DFT results

Within RPBE on r2SCAN geometries, vacancy-mediated Ga diffusion in cubic CoSi2 (Fm-3m) (substitutional on the Si site, paired with a Si vacancy, chemical potentials limited by the elemental phases or spontaneous vacancy formation, competing compounds neglected) (remark: the same calculation in r2SCAN missed its lab check; a structure wasn't relaxed in its final electronic state; a saddle isn't fully relaxed; an upper bound; diffusion in real samples may be far faster) is found to have a diffusion activation energy at the equilibrium vacancy concentration under Co-rich conditions of 2.78 eV and a diffusion activation energy at the equilibrium vacancy concentration under Si-rich conditions of 3.40 eV.
One impact of a neutral 25 eV Ar atom on Si(111), with one H on each top Si atom, after 5.2 exchanges per nm² of H for F (incident along the normal, aimed at a point 0.1 Å from the highest Si atom, on a line that passes 0.10 Å from H 1.5 Å above the top and 0.10 Å from Si at the top, slab at 0 K, depths below the host's highest atom, negative above it) was studied in r2SCAN molecular dynamics (remark: one trajectory, not a mean), where its projectile–nearest-atom separation at 35.3 fs equals 1.96 Å, its projectile–nearest-atom separation at 46.9 fs equals 2.00 Å, its projectile–nearest-atom separation at 114.7 fs equals 3.20 Å, its projectile–nearest-atom separation at 195.7 fs equals 2.86 Å, its projectile–nearest-atom separation at 249.7 fs equals 3.21 Å and its projectile–nearest-atom separation at 291.7 fs equals 3.81 Å.
The point defect Al_Cd in cubic Mg3CdTe4 (P-43m) (ordered structure, atoms exchanged with the bulk elements) was studied in r2SCAN+rVV10 with HSE06 band edges (remark: not checked against measurements), where its E_form (E_F at midgap) equals 0.12 eV and its lowest-formation-energy charge state at midgap equals 1 e.
Mg_5/hydroxylated α-Al2O3(0001) with 15.3 μ-OH per nm² (lowest-lying isomer found, unreacted with the support) was studied in GGA-PBEsol (remark: the same calculation in r2SCAN+rVV10 missed its lab check; may include a change of the surface itself), where its dissociation energy for loss of one atom as an isolated adatom equals 0.49 eV.
The V_Y-H_i associate in bixbyite Y2O3 (charge -1, spin 1/2, on the Y site with 6 O at a mean 2.28 Å, about C1 symmetry, nucleus: Y with 6 O at 2.12 to 2.39 Å, 2.39 Å from the atom with the most spin) was studied in DD-PBE0 on HSE06 geometries (remark: this charge is never the stable one), where its integrated spin magnetization in the atom's Voronoi volume equals -0.006 electrons.
Within ωB97X-D3(BJ), the transition state of the gas-phase abstraction Cu(P(CH3)3)Cp + H → Cu(P(CH2)(CH3)2)Cp + H2 (via the spin-doublet route) is found to have a breaking C–H bond length of 1.37 Å, a C–H Mayer BO (bond being broken) of 0.46, a H–H bond-forming distance of 0.95 Å and a Mayer bond order for the newly forming hydrogen–hydrogen bond of 0.52.
A Ga atom (bonded to 4 O; 3.23 Å from the defect) at interstitial H (charge +1; as a hydroxyl; nearest metals Ga at 2.5 Å, Ga at 2.5 Å, In at 2.8 Å, In at 2.8 Å and Ga at 3.2 Å) in a-InGaZnO4 was studied in r²SCAN (remark: such values missed their lab check; a learned potential made the glass; includes a lasting rearrangement of the glass), where its ⁷¹Ga quadrupole coupling constant (C_Q) equals -31.8 MHz and its asymmetry parameter of the nuclear quadrupole interaction equals 0.74.
Within LAK on r2SCAN geometries, a Ga atom (bonded to 4 O; to 5 O without the defect; 2.40 Å from the defect) at an O vacancy (charge +2; the missing O was bonded to 3 In and 1 Ga; nearest metals In at 1.9 Å, In at 2.2 Å, Ga at 2.4 Å, In at 2.6 Å and In at 3.3 Å) in a-InGaO (In:Ga = 3:1) (remark: such values missed their lab check; a learned potential made the glass) is found to have a ⁷¹Ga quadrupole coupling constant (C_Q) of 18.2 MHz.
Within harmonic transition-state theory on RPBE//rev-vdW-DF2, the elementary step AlH(CH3)2* → AlH(CH3)* + CH3* on CoAl(110) (Al/Co termination) precovered with 6.6 CH3 per nm² (surface cell area 0.91 nm²) (remark: the saddle has no imaginary mode on a rigid slab; the layer rearranges into a higher form than its reference, and a lower one may exist) is found to have a log10(reaction probability per collision from the gas) at 300 °C, site blocking by the layer ignored of -13.5.
Within r²SCAN, a single O atom inserted into amorphous W2N (in a single cell, highest saddle point of the easiest unbounded migration path, W neighbours at 1.92, 1.94, 2.19, 2.23 Å, ZPE-uncorrected) (remark: not checked against measurements; a site's energy may be too low, if the glass itself settled; a cell of the glass isn't fully settled; the settled glass's own saddles weren't calculated, which makes the barrier unsure; a most stable site has a host atom moved to another place, and a lower one may have been missed; for H in metallic glasses such barriers are mostly above the measured ones; a learned potential made the glass) is found to have an activation energy for diffusion of 3.75 eV.
A Zn atom (with a share of the trapped electrons; neighbours O at 2.05, 2.07 and 2.13 Å; nearest metal Ga at 2.46 Å; 1.16 Å from the defect) at an O vacancy (charge 0; the missing O was bonded to 1 Ga and 3 Zn; nearest metals Zn at 1.2 Å, Ga at 1.9 Å, Zn at 2.3 Å, Zn at 2.6 Å and Zn at 3.6 Å) in a-In–Ga–Zn–O with cation ratio In:Ga:Zn = 2:1:2 was studied in r²SCAN (remark: such values missed their lab check; a learned potential made the glass), where its ⁶⁷Zn NMR quadrupolar coupling parameter C_Q equals 31.0 MHz and its asymmetry parameter of the nuclear quadrupole interaction equals 0.32.
Within r2SCAN+rVV10//rev-vdW-DF2, the reaction AlH(CH3)2* → Al(CH3)2* + H* on Al-terminated γ-TiAl(110) precovered with 8.8 Cl per nm² (surface cell area 1.37 nm²) (remark: this method puts whole depositions too far uphill; the surface itself rearranges; the layer rearranges into a lower form than its reference; it may split as it lands; an adsorbed state may be short-lived; the layer has a lower arrangement that the search missed; the search may have missed a lower arrangement of the layer; may include a further rebuilding of the surface; the layer is metastable; the slab's lower magnetic state isn't used) is found to have a ΔE_rxn (species adsorbed separately) of -0.08 eV.
monoclinic (P21/c) HfO2 with La on 12.5% and Si on 6.25% of cation sites and compensating vacancies on 3.12% of O sites (fully relaxed, single Hf26La4Si2O62 SQS) was studied in HSE (remark: not checked against measurements; the monoclinic phase is strongly distorted; a more distorted form of the stress-free monoclinic phase is lower), where its minimum pseudocubic lattice parameter equals 5.191 Å, its intermediate axis length of the pseudocubic unit cell equals 5.217 Å and its longest cell edge in the pseudocubic setting equals 5.390 Å.
A C atom (in a molecule with no bond to the surface; bonded to 3 H and C; one of 2 alike) of intact adsorbed Ru(EtCp)2 on H-covered Ru(0001) (θ = 1 ML, fcc sites) (coverage 0.99 × 10¹⁴ cm⁻²) was studied in r2SCAN ΔSCF on r2SCAN+rVV10 geometries (remark: its lab check passed, but had no case like this), where its binding energy of the C 1s photoemission line (zero at the Fermi level, calibrated using one measured line) equals 284.15 eV.
Within harmonic transition-state theory on rev-vdW-DF2, the reaction Zr(N(CH3)2)3(Cp)* + H* → Zr(N(CH3)2)3* + CpH* on Al-terminated D023-ZrAl3(110) (remark: this method missed its lab check on barriers; a lower path, on which other bonds change too, may exist) is found to have a 300 °C reverse rate constant per site at unit coverages, log10(k/s⁻¹) of -3.3.
amorphous indium gallium oxide (1:5 In:Ga) with one O replaced by Cl (site: O, original bonds: O–Ga 1.83 Å, O–Ga 1.95 Å, O–Ga 1.95 Å) was studied in HISS (remark: a learned potential made the glass; not checked against measurements; one site in one model; includes a lasting rearrangement of the glass), where its Fermi level, counted upwards from the conduction band minimum, at which the ion takes two electrons and parts into a neutral O vacancy and a distant ion (charge +1) equals 0.87 eV.
Within harmonic transition-state theory on r2SCAN+rVV10//rev-vdW-DF2, the reaction Hf(CH3)Cp2* → Hf(CH3)(Cp)* + (Cp)* on Hf/N-terminated HfN(100) (remark: the same calculation in rev-vdW-DF2 missed its lab check on barriers) is found to have a log10(k_f/s⁻¹) at 200 °C of 3.1, a log10(k_f/s⁻¹) at 300 °C of 4.9, a log10(k_f/s⁻¹) at 400 °C of 6.3 and a 300 °C reverse rate constant per site at unit coverages, log10(k/s⁻¹) of -5.0.
the oxidation of the Ge–Sn bond in the GeSn cluster model GeF3-SnH3 by H2O2 in aqueous solution (3 extra explicit H2O, [etchant] = 1 M, multistep oxidation pathway) was studied in r2SCAN-D4/SMD//B3LYP-D4 (remark: this method missed its lab check), where its Gibbs energy of the fourth transition state relative to the separated reactants (Ge-O forms and O-O breaks, 25 °C) equals 52.3 kJ/mol.
The point defect Fe_Ga in beta-Ga2O3 (C2/m) (charge -1, spin 2, on the Ga site with 6 O at a mean 2.00 Å, about Cs symmetry, nucleus: Ga with 6 O at 1.89 to 2.11 Å, 3.04 Å from the atom with the most spin, mean of 2 alike) was studied in HSE (remark: rough, as it's sensitive to the k-mesh; the isotropic part lacks core polarization), where its A_iso(⁶⁹Ga) equals -7.86 MHz and its Ga-69 dipolar hyperfine constant A_dip (A∥ = A_iso + 2A_dip) equals 0.58 MHz.
The Li_Ga-Mn_Ga associate in GaN (charge -2, spin 2, about Cs symmetry, nucleus: Ga with 4 N at 1.91 to 1.95 Å, 3.22 Å from the atom with the most spin) was studied in DD-PBE0 on HSE06 geometries, where its ⁶⁹Ga nuclear quadrupole coupling eQV_zz/h equals -7.94 MHz and its integrated spin magnetization in the atom's Voronoi volume equals 0.009 electrons.
the aqueous-phase Si–N bond cleavage of Si(OSiH3)2(NH2)–NHSiH3 (silicon oxynitride cluster) by HF alongside HCl (3 more waters included explicitly, 1 mol dm⁻³ etchant with its components already associated, proceeds associatively) was studied in ωB97M-V/C-PCM//B3LYP-D4 (remark: this method missed its lab check), where its Int3 adduct free energy vs. free reactants (25 °C) equals -80.1 kJ/mol, its Gibbs free energy of the fourth transition state (Si-N bond cleavage) relative to the separated reactants at 25 °C equals -50.4 kJ/mol and its Gibbs free energy of the product complex relative to the separated reactants at 25 °C equals -105.7 kJ/mol.
Within r²SCAN, an O atom (bonded to 1 Ga and 2 Zn; 2.92 Å from the defect) at interstitial H (charge -1; as H on metal; nearest metals Zn at 1.7 Å, Ga at 1.8 Å, Ga at 2.7 Å, Zn at 2.8 Å and Zn at 3.0 Å) in a-GaZnO (Ga:Zn = 1:2) (remark: not checked against measurements; a learned potential made the glass; usually not the lowest form at this charge; includes a lasting rearrangement of the glass; without the cell's charged background, about 0.2 eV higher per unit of positive charge; with the core hole its sign may differ) is found to have an initial-state chemical shift of the O 1s binding energy from its mean in the defect-free film of -0.11 eV and an initial-state oxygen 1s core-electron binding energy minus that of the same atom without the defect of -0.04 eV.
Within r2SCAN+rVV10, CO/GaAs(100)-(2×2), As dimers with one H apiece (not dissociated, surface concentration 0.78E14 cm-2) (remark: not checked against measurements) is found to have an E_slab+ads − E_slab − E_ads,free of -0.19 eV.
the aqueous cleavage of the In-O bond of In(OH)2(H2O)-OIn(OH)2(H2O) (a cluster model of In2O3) by HF with H3O⁺ (3 further explicit waters, etchant at 1 mol/L, its parts already together, a path on which the metal first binds the new group) was studied in ωB97M-V/C-PCM//B3LYP-D4 (remark: this method missed its lab check; the change with temperature is unreliable; a structure keeps a stray imaginary mode; the metal has fewer neighbors than in many solids, so may react far more easily than its film; the metal may hold too few waters; ωB97M-V's barriers on metals are below measured ones; forms with a further bridge, which can be much lower, were left out), where its log10 of the per-bond transition state theory rate in s⁻¹ at 80 °C with 1 M preformed etchant complex equals 2.8.
polar orthorhombic (Pca21) ZrO2 with Y on 6.25% of the cation sites and Cl on 3.12% of the anion sites (stress-free, one quasi-random Zr30Y2O62Cl2 cell, single domain, axis 1 the long one and 3 along the polarization as counted from fluorite) was studied in GGA-PBEsol (remark: not checked against measurements), where its elastic stiffness C11 equals 343 GPa, its elastic stiffness C22 equals 338 GPa, its elastic stiffness C33 equals 325 GPa, its elastic stiffness C23 equals 112 GPa, its elastic stiffness C13 equals 100 GPa and its elastic stiffness C12 equals 137 GPa.
Within DD-PBE0 on HSE06 geometries, Ti on Zr's site in monoclinic ZrO2 (P21/c) (charge -1, spin 1/2, about C1 symmetry, nucleus: O with 3 Zr at 2.13 to 2.23 Å and 1 Ti at 2.18 Å, 2.18 Å from the atom with the most spin) is found to have an isotropic hyperfine parameter a for ¹⁷O of 1.56 MHz, a ¹⁷O dipolar hyperfine coupling T (A∥ = a_iso + 2T) of -2.10 MHz and an integrated spin magnetization in the atom's Voronoi volume of 0.015 electrons.
Within r2SCAN on HSE06 geometries, Be on C's site in C (Fd-3m) (charge -1, spin 1/2, about C3v symmetry, nucleus: C with 4 C at 1.53 to 1.55 Å, 2.41 Å from the atom with the most spin, mean of 3 alike) is found to have an integrated spin magnetization in the atom's Voronoi volume of 0.038 electrons.
a threefold-coordinated Si with a dangling bond and three Si neighbours near the interface of SiO2 with Si0.75Ge0.25(001) pseudomorphically strained to Si (0.8 Å into the Si0.75Ge0.25 from interface 2, total charge 0, reaction: Si-H + NH3 → Si-NH2 + H2) was studied in HSE (remark: one path at one site in one model; not checked against measurements), where its forward energy barrier equals 1.00 eV, its reverse activation energy equals 0.91 eV and its reaction energy equals 0.09 eV.
The reaction La-O-H* + AlMe3 → La-O-AlMe2* + CH4 (next cycle's ligand exchange; following O-H* + LaCp3 → O-La(C5H5)2* + CpH and then O-La(C5H5)2* + H2O → O-La(C5H5)(OH)* + CpH and then O-La(C5H5)(OH)* + H2O → O-La(OH)2* + CpH; the grafted La is bonded to two O and two OH of the surface) on SiO2(101) (α-cristobalite, 4.9 single silanols/nm²) (1.63 nm² supercell) was studied in transition-state theory on RPBE//r2SCAN+rVV10 (remark: r2SCAN+rVV10 missed its lab check on barriers; the starting surface has a lower form), where its log10 of the first-order rate constant in s⁻¹ for barrier crossing from the adsorbed state at 100 °C equals 6.4, its log10 of the first-order rate constant in s⁻¹ for barrier crossing from the adsorbed state at 200 °C equals 8.0, its log10 of the first-order rate constant in s⁻¹ for barrier crossing from the adsorbed state at 300 °C equals 9.0 and its log10 of the first-order rate constant in s⁻¹ for barrier crossing from the adsorbed state at 400 °C equals 9.7.
The reaction 1/2 F2(g) → F(surface) on Ag(100) slab, initially bare, with F surface coverage of 12.0 atoms per square nanometre (1.33 nm² surface cell) was studied in rev-vdW-DF2//r2SCAN+rVV10 (remark: r2SCAN+rVV10 missed its lab check; a rebuilt layer, which a real surface needn't reach), where its mean reaction energy between zero coverage and this coverage equals -2.35 eV and its average reaction energy from 9.0 per nm² to this coverage equals -2.06 eV.
Within RPBE-D3//r2SCAN+rVV10, Si2Cl6 adsorbed on hydroxylated wurtzite ZnO(0001), with 5.6 bridging OH per nm² (coverage 0.92 per nm², reacted: split into Si2Cl5 (on O) and Cl (on Zn), 1 Si-Cl bond opened) (remark: not checked against measurements; the slab has an unscreened polarization field; other products may be lower) is found to have an energy change on reactive adsorption of the gas-phase molecule (negative if exothermic) of -3.47 eV.
A C atom (bonded to 3 H and C, and to Hf of the surface) of intact adsorbed AlMe2(OiPr) on fluorinated monoclinic HfO2(-111), with 18.3 F per nm² (coverage 0.76 per nm²) was studied in HSE06 ΔSCF on r2SCAN+rVV10 geometries (remark: its lab check passed, but had no case like this; the surface is metastable, as it has a lower form; a bond of the surface opens), where its C 1s binding energy (referenced to the vacuum level of the adsorbate-free surface, calibrated to one measured line) equals 292.41 eV.